Calculated properties

formula; symmetry; system; functional; remark; surface energy [J/m2]
V5Ru2; C2/m, monoclinic; (100)-oriented surface, 4.6 Å thick film; optB88-vdW; doubtful: it includes the strain energy of another functional's geometry; 3.27
AuSb; R-3m; (11-20) surface, 6.1 Å film; rev-vdW-DF2; doubtful: it includes the strain energy of another functional's geometry; 0.85
ScCuSSe; C2/m, monoclinic; (100)-oriented surface, 6.2 Å thick film; vdW-DF3-opt1; doubtful: it includes the strain energy of another functional's geometry; 0.46
MgFe4Rh5; P4/mmm, tetragonal; (110)-oriented surface, 4.2 Å thick film; GGA-PBEsol; -; 2.11
PtNiO2; R-3m, rhombohedral; (11-20)-oriented surface, 8.5 Å thick film; N12; "not the ground state; doubtful: it includes the strain energy of another functional's geometry"; 1.13
trizirconium tetranitride (Zr3N4); R-3m, rhombohedral; (11-20)-oriented surface, 8.5 Å thick film; HISS; doubtful: it includes the strain energy of another functional's geometry; 2.32
Ag2Cu7; I4/mmm, tetragonal; (110)-oriented surface, 7.7 Å thick film; MACE-MPA-0 (machine-learned potential); -; 1.12
strontium nitride hydride (Sr2NH); R-3m, rhombohedral; (10-10)-oriented surface, 6.5 Å thick film; GGA-PBEsol; -; 1.08